First-principles data

Calculations on AgCu2La2 in Cmmm with DFT-r2SCAN yield a lanthanum 5d occupation number per atom of 2.4, a barycentre of the filled part of the La 5d band referenced to the Fermi energy of -2.00 eV, a lanthanum 4f occupation number per atom of 0.2, a barycentre of the filled part of the La 4f band referenced to the Fermi energy of -1.77 eV, a copper 3d occupation number per atom of 9.7 and a barycentre of the filled part of the Cu 3d band referenced to the Fermi energy of -3.33 eV.
Calculations on PuMnKS3 in Cmcm with r2SCAN+rVV10 yield a potassium 3p occupation number per atom of 6.0, a normalized first moment of the occupied K 3p projected density of states about the VBM of -14.29 eV, a manganese 3d occupation number per atom of 5.3, a normalized first moment of the occupied Mn 3d projected density of states about the VBM of -3.39 eV, a plutonium 6d occupation number per atom of 2.1 and a plutonium 5f occupation number per atom of 5.3.
Calculations on Cs8H5F3 in R-3m with r2SCAN+rVV10 yield a cesium 5p occupation number per atom of 5.9, a normalized first moment of the occupied Cs 5p projected density of states about the VBM of -8.50 eV, a hydrogen 1s occupation number per atom of 1.6, a normalized first moment of the occupied H 1s projected density of states about the VBM of -0.71 eV, a fluorine 2p occupation number per atom of 5.8 and a normalized first moment of the occupied F 2p projected density of states about the VBM of -3.59 eV.
With r2SCAN+rVV10, we obtain for SnIn4S7 in Pmn21 a sulfur 3p occupation number per atom of 4.7 and a normalized first moment of the occupied S 3p projected density of states about the VBM of -1.98 eV.
With DFT-r2SCAN, we obtain for Ti3AlN2 MAX phase an aluminum 3p occupation number per atom of 2.3, a barycentre of the filled part of the Al 3p band referenced to the Fermi energy of -2.94 eV, a titanium 3d occupation number per atom of 2.7, a barycentre of the filled part of the Ti 3d band referenced to the Fermi energy of -2.92 eV, a nitrogen 2p occupation number per atom of 4.1 and a barycentre of the filled part of the N 2p band referenced to the Fermi energy of -5.56 eV.
Calculations on C14H17N3S in P-1 with r2SCAN+rVV10 yield a carbon 2p occupation number per atom of 2.8, a normalized first moment of the occupied C 2p projected density of states about the VBM of -5.46 eV, a hydrogen 1s occupation number per atom of 0.7, a normalized first moment of the occupied H 1s projected density of states about the VBM of -6.06 eV, a nitrogen 2p occupation number per atom of 3.6 and a normalized first moment of the occupied N 2p projected density of states about the VBM of -5.29 eV.
With DFT-r2SCAN, we obtain for Y2CaSi2 in P4/mbm an yttrium 4d occupation number per atom of 2.2, a barycentre of the filled part of the Y 4d band referenced to the Fermi energy of -1.76 eV, a silicon 3p occupation number per atom of 3.3 and a barycentre of the filled part of the Si 3p band referenced to the Fermi energy of -2.38 eV.
With DFT-r2SCAN, we obtain for Y2Ir2Ge in C2/c an yttrium 4d occupation number per atom of 2.0, a barycentre of the filled part of the Y 4d band referenced to the Fermi energy of -2.82 eV, an iridium 5d occupation number per atom of 8.1, a barycentre of the filled part of the Ir 5d band referenced to the Fermi energy of -2.92 eV, a germanium 4s occupation number per atom of 1.4 and a barycentre of the filled part of the Ge 4s band referenced to the Fermi energy of -9.44 eV.